First-principles data

When the vapor-phase ligand metathesis of BCl3 with SiH3N(CH3)2 giving BCl2N(CH3)2 and SiH3Cl is calculated with ωB97X-D3(BJ), the B-N distance (new bond in the first product) is 1.39 Å, the B-N Mayer bond order (new bond in the first product) is 1.48, the Hirshfeld charge on the B in the first product is 0.16 e, the Si-Cl distance (new bond in the second product) is 2.05 Å, the Si-Cl Mayer bond order (new bond in the second product) is 1.13 and the Hirshfeld charge on the Si in the second product is 0.34 e.